Calculated properties

a single Zr adatom on bare CoSi2(111), ending in a Si-Co-Si trilayer | r2SCAN+rVV10 | shortest distance to an Si atom at the most stable adsorption site 2.59 angstrom | height above the topmost atom of the clean surface at the most stable adsorption site 1.13 angstrom | Bader charge in the ground-state adsorption site 1.44 e | adatom local spin magnetic moment, magnitude, by Hirshfeld analysis at the energetically most favorable site 0.00 μ_B